Task: estimate the DFT-PBEsol result for KNaSb2O4 in C2, monoclinic (remark: doubtful: the cell and its end members may not have kept one structure).
Answer: formation energy referenced to the C2/c phases of KSbO2 and NaSbO2 14.79 meV atom⁻¹